Computed values

We ran DFT-PBE on the (11-20) surface plane of CuTi in P-6m2, #187 (4.1 Å thick film) and found that its mean nearest-neighbor separation is 2.604 Å, its height difference between the highest and lowest nuclei in the film is 2.626 Å and its separation of the closest pair of atoms is 2.528 Å.
When the (001) surface plane of rock-salt lead monotelluride in Fm-3m, #225 (16.1 Å thick film) is calculated with DFT-PBEsol, the mean nearest-neighbor separation is 3.106 Å, the height difference between the highest and lowest nuclei in the film is 12.85 Å and the separation of the closest pair of atoms is 3.043 Å.
When strontium zirconium trioxide in Imma, #74 is calculated with DFT-PBE (remark: doubtful), the mean nearest-neighbor separation is 2.188 Å, the a is 5.857 Å, the b is 8.224 Å and the lattice parameter c is 5.865 Å.
We ran DFT-r2SCAN on the (11-20) surface plane of MgO2Zn in P3m1, #156 (6.5 Å thick film) and found that its mean nearest-neighbor separation is 1.904 Å, its height difference between the highest and lowest nuclei in the film is 4.958 Å and its separation of the closest pair of atoms is 1.866 Å.
We ran DFT-PBE on the (11-20) surface plane of AlCNW in P3m1, #156 (7.8 Å thick film) and found that its mean nearest-neighbor separation is 1.928 Å, its height difference between the highest and lowest nuclei in the film is 6.543 Å and its separation of the closest pair of atoms is 1.834 Å.
When the (010) surface of orthorhombic PtSi in Pnma (3.6 Å film) is calculated with DFT-PBEsol, the mean nearest-neighbor separation is 2.420 Å, the height difference between the highest and lowest nuclei in the film is 2.625 Å and the separation of the closest pair of atoms is 2.420 Å.
We ran DFT-PBEsol on the (10-10) surface of Li2ZrF6 in P-31m (12.9 Å film) and found that its mean nearest-neighbor separation is 1.971 Å, its height difference between the highest and lowest nuclei in the film is 11.49 Å and its separation of the closest pair of atoms is 1.873 Å.
When the (100) surface plane of Nb3V in Pmma, #51 (4.8 Å thick film) is calculated with DFT-PBEsol, the mean nearest-neighbor separation is 2.594 Å, the height difference between the highest and lowest nuclei in the film is 2.911 Å and the separation of the closest pair of atoms is 2.440 Å.
We ran DFT-PBE on the (111) surface of L12 TaCo3 in Pm-3m (4.2 Å film) and found that its mean nearest-neighbor separation is 2.450 Å, its height difference between the highest and lowest nuclei in the film is 1.969 Å and its separation of the closest pair of atoms is 2.450 Å.
When the (110) surface of Ca2SrPBi in P4/mmm (6.1 Å film) is calculated with DFT-PBE, the mean nearest-neighbor separation is 2.915 Å, the height difference between the highest and lowest nuclei in the film is 3.293 Å and the separation of the closest pair of atoms is 2.709 Å.
We ran PBE+D3(BJ) on a 2D sheet of In2SSe in R3m, #160 (2-layer slab) and found that its mean nearest-neighbor separation is 2.599 Å, its vertical distance between the top and bottom atoms is 13.46 Å and its mean interlayer spacing ⟨d⟩ is 8.186 Å.
When the (001) surface plane of GeNiPd in P4/nmm, #129 (6.3 Å thick film) is calculated with DFT-PBE, the mean nearest-neighbor separation is 2.501 Å, the height difference between the highest and lowest nuclei in the film is 4.132 Å and the separation of the closest pair of atoms is 2.448 Å.
When the (100) surface of SnGe in Fmmm (8.2 Å film) is calculated with DFT-PBE, the mean nearest-neighbor separation is 2.726 Å, the height difference between the highest and lowest nuclei in the film is 5.719 Å and the separation of the closest pair of atoms is 2.554 Å.
When the (001) surface plane of orthorhombic lanthanum scandium oxide in Pnma, #62 (11.3 Å thick film) is calculated with DFT-PBEsol, the mean nearest-neighbor separation is 2.114 Å, the height difference between the highest and lowest nuclei in the film is 10.13 Å and the separation of the closest pair of atoms is 1.966 Å.
When the (110) surface plane of C11b Al2Fe (6.3 Å thick film) is calculated with DFT-PBEsol (remark: doubtful), the mean nearest-neighbor separation is 2.449 Å, the height difference between the highest and lowest nuclei in the film is 4.317 Å and the separation of the closest pair of atoms is 2.411 Å.
When the (001) surface plane of zirconium diarsenide in Pnma, #62 (9.1 Å thick film) is calculated with DFT-PBE, the mean nearest-neighbor separation is 2.653 Å, the height difference between the highest and lowest nuclei in the film is 7.826 Å and the separation of the closest pair of atoms is 2.573 Å.
When a film, in (110) orientation, of AuNi2Sn (thickness ≈ 9 Å, Bi substituted for the outermost Sn) is calculated with DFT-PBEsol, the mean nearest-neighbor separation is 2.575 Å, the vertical distance between the top and bottom atoms is 7.591 Å and the nearest-neighbour separation between a substitutional atom and the host film is 2.711 Å.
When the (100) surface plane of CoFe2Ni in Imm2, #44 (4.9 Å thick film) is calculated with DFT-PBE, the mean nearest-neighbor separation is 2.415 Å, the height difference between the highest and lowest nuclei in the film is 3.602 Å and the separation of the closest pair of atoms is 2.373 Å.
When the (001) surface plane of hübnerite (manganese tungsten oxide) (10.0 Å thick film) is calculated with DFT-PBEsol, the mean nearest-neighbor separation is 1.861 Å, the height difference between the highest and lowest nuclei in the film is 9.469 Å and the separation of the closest pair of atoms is 1.779 Å.
When the (10-10) surface plane of CNb2O in R-3m, #166 (4.6 Å thick film) is calculated with DFT-PBE, the mean nearest-neighbor separation is 2.061 Å, the height difference between the highest and lowest nuclei in the film is 3.271 Å and the separation of the closest pair of atoms is 1.964 Å.
When a film, in (001) orientation, of NiY (thickness ≈ 11 Å, Cr substituted for the outermost Ni) is calculated with DFT-PBEsol, the mean nearest-neighbor separation is 2.657 Å, the vertical distance between the top and bottom atoms is 9.910 Å and the nearest-neighbour separation between a substitutional atom and the host film is 2.511 Å.
We ran DFT-PBE on the (001) surface plane of copper diphosphide in P21/c, #14 (7.0 Å thick film) and found that its mean nearest-neighbor separation is 2.217 Å, its height difference between the highest and lowest nuclei in the film is 5.949 Å and its separation of the closest pair of atoms is 2.157 Å.
We ran DFT-PBEsol on the (100) surface plane of lithium metagermanate in Cmc21, #36 (9.6 Å thick film) and found that its mean nearest-neighbor separation is 1.797 Å, its height difference between the highest and lowest nuclei in the film is 7.929 Å and its separation of the closest pair of atoms is 1.716 Å.
We ran DFT (LDA) on the (001) surface plane of nickel tungsten oxide in P2/c, #13 (9.7 Å thick film) (remark: doubtful) and found that its mean nearest-neighbor separation is 1.828 Å and its separation of the closest pair of atoms is 1.745 Å.